gaseous Cr(CO)3; ωB97M(2)//PBE0-D3(BJ) (remark: a ground state's spin is unsure); energy of the singlet relative to the quintet: -97.3 kJ/mol; E_T − E_Q: 1.4 kJ/mol